1. monoclinic ZrO2 [P21/c], Cr on Zr's site, charge 0, spin 1, about C1 symmetry, nucleus: Zr with 7 O at 2.06 to 2.28 Å, 3.27 Å from the atom with the most spin: PBEsol on HSE06 geometries (remark: not checked against measurements) quadrupole coupling eQVzz/h of ⁹¹Zr -25.7 MHz